Calculated properties

Br–Si(100)(2×1) with one Si–Br bond per dimer atom, O atom (in Cl2MoO2; bonded to Mo, and to Si of the surface) of reacted MoO2Cl2 (turned into BrCl2MoO2 (with Br from the slab, on Si)), at a coverage of 0.85/nm² by HSE06 ΔSCF on r²SCAN+rVV10 geometries (remark: not checked against measurements; other products may be lower; less sure, as electrons probably drifted into a level that the hole pulls down) -> O 1s binding energy shift relative to O bonded to Mo in gas-phase MoO2Cl2 -2.06 eV
amorphous HfO2 on amorphous SiO2, O atom (bonded to 1 Si at 1.59 Å and 1 Hf at 2.02 Å with an angle of 160°; 5.0 Å from the defect's centre; 0.2 Å into the amorphous SiO2 from the interface) at interstitial O (charge -2; 1.4 Å into the amorphous SiO2 from the interface) in a stack by PBEsol ΔSCF on HSE06 geometries (remark: atoms' shifts narrowly missed their lab check; one small model of the interface; includes a wider rearrangement of the stack; a lower structure may be missing; includes this model's interface dipole) -> O 1s CLS vs. mean BE inside defect-free a-HfO2 -0.04 eV, initial-state O 1s CLS vs. the mean line of the defect-free a-HfO2 interior -0.86 eV, total minus initial-state O 1s BE shift, both measured from the mean line inside the amorphous HfO2 with the defect absent 0.82 eV
amorphous indium gallium zinc oxide with an atomic ratio of In:Ga:Zn = 1:3:6, O atom (neighbours Ga at 1.88 Å (which has 5 O), Zn at 1.88 Å (4 O), Zn at 1.92 Å (4 O); 3.15 Å from the defect) at interstitial H (charge -1; as H on metal; nearest metals Zn at 1.6 Å, Zn at 1.9 Å, Zn at 2.7 Å, Ga at 2.9 Å and Zn at 3.3 Å) by LAK ΔSCF on r²SCAN geometries (remark: not checked against measurements; a learned potential made the glass; usually not the lowest form at this charge; includes a lasting rearrangement of the glass; without the cell's charged background, about 0.2 eV higher per unit of positive charge) -> O 1s BE shift vs. mean O BE of the defect-free film -0.41 eV
amorphous gallium-zinc oxide (1:5 Ga:Zn), O atom (neighbours Zn at 1.96 Å (which has 4 O), Zn at 1.97 Å (4 O), Zn at 2.02 Å (4 O), Zn at 2.07 Å (4 O)), quenched structure 4, no defects by HSE06 ΔSCF on r²SCAN geometries (remark: not checked against measurements; a learned potential made the glass) -> O 1s BE shift vs. mean O BE of the defect-free film -0.07 eV
amorphous ZrO2 film on amorphous Al2O3, O atom (bonded to 2 Al at 1.80 to 1.83 Å and 1 Zr at 2.17 Å; 4.7 Å from the defect's centre; 0.1 Å into the amorphous ZrO2 from the interface) at an O vacancy (charge +2; 0.9 Å into the amorphous Al2O3 from the interface) in a stack by r²SCAN ΔSCF on HSE06 geometries (remark: atoms' shifts narrowly missed their lab check; one small model of the interface; includes a wider rearrangement of the stack; atoms move off their sites) -> O 1s core-level shift relative to the same atom in the defect-free structure 1.13 eV
amorphous gallium-zinc oxide (1:1 Ga:Zn), O atom (of a hydroxyl; neighbours Zn at 1.96 Å (which has 4 O), Ga at 2.11 Å (5 O), Zn at 2.27 Å (5 O); H at 0.974 Å; 0.97 Å from the defect) at interstitial H (charge -1; as a hydroxyl; nearest metals Zn at 2.4 Å, Zn at 2.5 Å, Ga at 2.6 Å, Ga at 2.8 Å and Zn at 3.0 Å) by r²SCAN ΔSCF (remark: a learned potential made the glass; metals trap two of the electrons; includes a lasting rearrangement of the glass; without the cell's charged background, about 0.2 eV higher per unit of positive charge) -> O 1s BE shift vs. mean O BE of the defect-free film 0.57 eV
amorphous gallium-zinc oxide (5:1 Ga:Zn), O atom (of a hydroxyl; neighbours Ga at 2.08 Å (which has 6 O), Zn at 2.08 Å (3 O), Ga at 2.18 Å (5 O); H at 0.997 Å; 1.0 Å from the defect) at interstitial H (charge -1; as a hydroxyl; nearest metals Zn at 2.2 Å, Ga at 2.6 Å, Ga at 2.7 Å, Ga at 2.8 Å and Ga at 2.9 Å) by LAK ΔSCF on r²SCAN geometries (remark: a learned potential made the glass; metals trap two of the electrons; includes a lasting rearrangement of the glass; without the cell's charged background, about 0.2 eV higher per unit of positive charge) -> O 1s BE shift vs. mean O BE of the defect-free film 0.42 eV
amorphous Ga-Zn oxide (Ga:Zn = 2:1), O atom (of a hydroxyl; neighbours Ga at 1.85 Å (which has 4 O), Ga at 1.90 Å (4 O); H at 0.996 Å; 1.0 Å from the defect) at interstitial H (charge -1; as a hydroxyl; nearest metals Ga at 2.4 Å, Ga at 2.4 Å, Ga at 2.6 Å, Ga at 2.9 Å and Ga at 3.0 Å) by HSE06 ΔSCF on r²SCAN geometries (remark: a learned potential made the glass; metals trap two of the electrons; includes a lasting rearrangement of the glass; without the cell's charged background, about 0.2 eV higher per unit of positive charge) -> O 1s BE shift vs. mean O BE of the defect-free film 1.66 eV